[r2SCAN+rVV10] CaZr3S6 (C2/m): theoretical density = 3.71 g cm⁻³, decomposition energy ΔE_d (compound minus competing phases) = 6 meV/atom, E_coh per atom = 5.84 eV per atom, electronic DOS g(E_F) = 0.38 per eV per atom
[r2SCAN+U] Mg3NiO4 (R-3m): theoretical density = 4.39 g cm⁻³, decomposition energy ΔE_d (compound minus competing phases) = 12 meV/atom
[r2SCAN meta-GGA] Ba6Pb10Zr5O16Se4S6 (I4/mmm): theoretical density = 7.06 g cm⁻³, decomposition energy ΔE_d (compound minus competing phases) = 26 meV/atom, E_coh per atom = 5.33 eV per atom
[r2SCAN meta-GGA] Li2NiIr2Zn (Amm2): theoretical density = 11.51 g cm⁻³, decomposition energy ΔE_d (compound minus competing phases) = 88 meV/atom, E_coh per atom = 4.10 eV per atom, electronic DOS g(E_F) = 0.57 per eV per atom
[r2SCAN meta-GGA] InGaAl5Sb5As2 (P1): theoretical density = 4.57 g cm⁻³, decomposition energy ΔE_d (compound minus competing phases) = 33 meV/atom, E_coh per atom = 3.31 eV per atom
[r2SCAN meta-GGA] KCr3Te3 (P63/m): theoretical density = 4.99 g cm⁻³, E_coh per atom = 3.15 eV per atom
[r2SCAN meta-GGA] La2CuGe3 (P-6m2): theoretical density = 6.75 g cm⁻³, decomposition energy ΔE_d (compound minus competing phases) = 72 meV/atom, E_coh per atom = 4.65 eV per atom, electronic DOS g(E_F) = 0.37 per eV per atom
[r2SCAN meta-GGA] Se2S (P21/c): theoretical density = 3.55 g cm⁻³, E_coh per atom = 2.64 eV per atom
[r2SCAN meta-GGA] YAc3Be4O10 (P1): theoretical density = 7.56 g cm⁻³, decomposition energy ΔE_d (compound minus competing phases) = 43 meV/atom, E_coh per atom = 6.56 eV per atom
[rev-vdW-DF2] CsSrLa3Te10 (I4mm), ISPIN = 1: theoretical density = 6.21 g cm⁻³, electronic DOS g(E_F) = 0.355 per eV per atom
[r2SCAN meta-GGA] dicalcium plumbide (Pnma): theoretical density = 4.88 g cm⁻³, decomposition energy ΔE_d (compound minus competing phases) = -88 meV/atom, E_coh per atom = 3.05 eV per atom
[r2SCAN+rVV10] PtSnS4 (P-3m1): theoretical density = 5.84 g cm⁻³, decomposition energy ΔE_d (compound minus competing phases) = 33 meV/atom, E_coh per atom = 4.12 eV per atom
[r2SCAN meta-GGA] antifluorite dicalcium silicide: theoretical density = 1.96 g cm⁻³, decomposition energy ΔE_d (compound minus competing phases) = -43 meV/atom, E_coh per atom = 3.49 eV per atom; vs measured: Ca2Si (PbCl2 type, Pnma): density 2.17 g/cm³
[r2SCAN+rVV10] ordered K2AgIn0.5Al0.5As2 (I222): theoretical density = 4.38 g cm⁻³, decomposition energy ΔE_d (compound minus competing phases) = 27 meV/atom, E_coh per atom = 2.91 eV per atom
[DFT (PBEsol)] Y4NiRh2Pd (R-3m): theoretical density = 7.73 g cm⁻³, decomposition energy ΔE_d (compound minus competing phases) = 26 meV/atom, electronic DOS g(E_F) = 0.56 per eV per atom
[r2SCAN meta-GGA] NaSb3Te2 (P-3m1): theoretical density = 5.73 g cm⁻³, decomposition energy ΔE_d (compound minus competing phases) = 80 meV/atom, E_coh per atom = 2.49 eV per atom
[r2SCAN meta-GGA] V2N (P42/mnm): theoretical density = 6.07 g cm⁻³, decomposition energy ΔE_d (compound minus competing phases) = 92 meV/atom, E_coh per atom = 5.71 eV per atom, electronic DOS g(E_F) = 0.86 per eV per atom; vs measured: V2N (P-31m): density 5.99 g/cm³ (specific gravity)
[r2SCAN meta-GGA] ordered BeGe0.5Si0.5N2 (Pc): theoretical density = 4.14 g cm⁻³, decomposition energy ΔE_d (compound minus competing phases) = 3 meV/atom, E_coh per atom = 5.49 eV per atom
[r2SCAN+rVV10] MgP4Te (P21): theoretical density = 3.05 g cm⁻³, decomposition energy ΔE_d (compound minus competing phases) = 30 meV/atom, E_coh per atom = 3.40 eV per atom
[DFT (PBEsol)] K14Cu30Au15 (P4/mmm): theoretical density = 7.89 g cm⁻³, decomposition energy ΔE_d (compound minus competing phases) = 84 meV/atom, electronic DOS g(E_F) = 0.21 per eV per atom
[rev-vdW-DF2] SbPo2Te2 (R-3m): theoretical density = 7.77 g cm⁻³, electronic DOS g(E_F) = 0.65 per eV per atom
[r2SCAN+rVV10] Mg2CdSeS2 (Cmc21): theoretical density = 3.45 g cm⁻³, decomposition energy ΔE_d (compound minus competing phases) = 59 meV/atom, E_coh per atom = 3.62 eV per atom
[r2SCAN meta-GGA] Cu2Zn3Ga (P-3m1): theoretical density = 8.25 g cm⁻³, decomposition energy ΔE_d (compound minus competing phases) = 102 meV/atom, E_coh per atom = 2.52 eV per atom, electronic DOS g(E_F) = 0.21 per eV per atom
[r2SCAN meta-GGA] HoNiZnSi2 (I-4m2): theoretical density = 7.41 g cm⁻³, decomposition energy ΔE_d (compound minus competing phases) = 27 meV/atom, electronic DOS g(E_F) = 0.21 per eV per atom
[r2SCAN meta-GGA] CsCu3S2 (P-3m1): theoretical density = 3.93 g cm⁻³, decomposition energy ΔE_d (compound minus competing phases) = -36 meV/atom, E_coh per atom = 3.67 eV per atom
[vdW-DF3-opt2] CsTa2RuTe3 (P21/m): theoretical density = 7.93 g cm⁻³, decomposition energy ΔE_d (compound minus competing phases) = 8 meV/atom, electronic DOS g(E_F) = 0.30 per eV per atom
[r2SCAN meta-GGA] Al2C (R-3m): theoretical density = 2.97 g cm⁻³, decomposition energy ΔE_d (compound minus competing phases) = 275 meV/atom, E_coh per atom = 4.83 eV per atom, electronic DOS g(E_F) = 0.24 per eV per atom
[r2SCAN meta-GGA] HfS (I41md): theoretical density = 10.23 g cm⁻³, decomposition energy ΔE_d (compound minus competing phases) = 27 meV/atom
[r2SCAN+rVV10] In2Te (P4/nmm): theoretical density = 6.78 g cm⁻³, decomposition energy ΔE_d (compound minus competing phases) = 110 meV/atom, E_coh per atom = 2.78 eV per atom, electronic DOS g(E_F) = 0.24 per eV per atom; vs measured: In2Te (phase not stated): density 6.47 g/cm³
[r2SCAN meta-GGA] ZnGe2Se (R3m): theoretical density = 5.22 g cm⁻³, decomposition energy ΔE_d (compound minus competing phases) = 123 meV/atom, E_coh per atom = 3.24 eV per atom
[r2SCAN meta-GGA] CuGe2SbTe4 (R3m): theoretical density = 6.32 g cm⁻³, decomposition energy ΔE_d (compound minus competing phases) = 92 meV/atom, E_coh per atom = 2.93 eV per atom
[r2SCAN meta-GGA] PdZnAs (F-43m): theoretical density = 7.84 g cm⁻³, decomposition energy ΔE_d (compound minus competing phases) = 140 meV/atom, E_coh per atom = 3.11 eV per atom, electronic DOS g(E_F) = 0.35 per eV per atom